Simulation summary

Compound, System, Functional, Remark, ⁹¹Zr anisotropic hyperfine coupling constant b (A∥ = a + 2b) [MHz]
baddeleyite (ZrO2), "Si substitutional on Zr (Si_Zr), charge +1, spin 1/2, about C1 symmetry, nucleus: Zr with 7 O at 2.08 to 2.19 Å, 2.08 Å from the atom with the most spin", PBEsol on HSE06 geometries, the isotropic part lacks core polarization, 0.28